First-principles data

## TiSeTe in P3m1
PBE+D3(BJ) results
mass per unit volume: 6.133 g/cc
average nearest-neighbour interatomic distance: 2.607 Å
unit cell dimension a: 3.575 Å
c-axis length: 6.226 Å
average distance from the Ti site to its 6 nearest neighbors: 2.648 Å
observed: TiSeTe (CdI2 type, P-3m1): density 5.79 g/cm³ (X-ray diffraction)

## HgMgS2 in P3m1
DFT (PBEsol) results
mass per unit volume: 4.998 g/cc
average nearest-neighbour interatomic distance: 2.479 Å
unit cell dimension a: 4.099 Å
c-axis length: 6.599 Å
average distance from the Mg site to its 4 nearest neighbors: 2.462 Å